First-principles data

When S2SeSn3 in C2/m (+2% [001] uniaxial strain, lateral dimensions fixed) is calculated with rev-vdW-DF2, the hole mass (harmonic mean over directions) is 0.137 m_e, the energy relative to the unstrained cell is 2.365 meV/atom and the uniaxial stress, positive in tension is 1.564 GPa.

We ran LDA on Cs2MnS2 in Ibam (remark: doubtful) and found that its hole mass (harmonic mean over directions) is 1.877 m_e.

When lanthanum gallate (LaGaO3) in Imma (+0.75% axial strain in the [001] direction) is calculated with GGA-PBE (remark: doubtful), the hole mass (harmonic mean over directions) is 1.545 m_e.

When Zn2ZrTiO6 in C2/m is calculated with r²SCAN, the hole mass (harmonic mean over directions) is 0.924 m_e.

When GaO6Sc3 in R3 is calculated with GGA-PBE (remark: doubtful), the hole mass (harmonic mean over directions) is 1.443 m_e.

When orthorhombic lanthanum dititanate in Cmc2_1 (-2.25% (001) biaxial strain, out-of-plane dimension fixed) is calculated with GGA-PBE, the hole mass (harmonic mean over directions) is 2.857 m_e, the energy relative to the unstrained cell is 15.39 meV/atom and the mean in-plane stress, positive in tension is -8.520 GPa.

When ordered GeS0.25Se0.75 in Pm is calculated with LDA, the hole mass (harmonic mean over directions) is 0.532 m_e.

We ran GGA-PBEsol on ordered KCl0.5Br0.5 in C2/m (sheared by +6.75% between the [100] and [010] axes) and found that its hole mass (harmonic mean over directions) is 1.521 m_e, its energy relative to the unstrained cell is 7.097 meV/atom and its shear stress is 1.033 GPa.

When O6Pb2SnTi in Pmm2 is calculated with r²SCAN, the hole mass (harmonic mean over directions) is 0.604 m_e.

When a nanosheet of HfSSe (isotropic in-plane strain of +2.25%) is calculated with rSCAN, the hole mass (harmonic mean over directions) is 0.238 m_e, the energy relative to the unstrained cell is 11.19 meV/atom and the mean in-plane stress, positive in tension is 1.997 N/m.

When c-zirconia is calculated with LDA, the hole mass (harmonic mean over directions) is 0.704 m_e.

When hafnium oxide (HfO2) in Pnma (lattice parameters set to TiO2 values) is calculated with GGA-PBE (remark: doubtful), the hole mass (harmonic mean over directions) is 2.879 m_e.